Simulation summary

r2SCAN predicts that R3m-phase InGaZnO4 doped on the In site at Te/(Te + In) = 11.1 at.% (1.4×10²¹ Te atoms/cm³) (layered host with Ga and Zn in separate planes, neutral periodic dopants, undoped r2SCAN lattice kept, Wyckoff site symmetry m) (remark: not checked against measurements; the cell's shape limits the site symmetry; another form is close in energy, and other methods may prefer it) has an average Te nearest-neighbor distance of 2.192 Å, a shortest Te nearest-neighbor distance of 2.068 Å, a maximum Te–ligand bond length of 2.317 Å, an off-site displacement of the tellurium atom of 0.03 Å and an average nearest-neighbor distance of the replaced atom in the undoped crystal of 2.188 Å.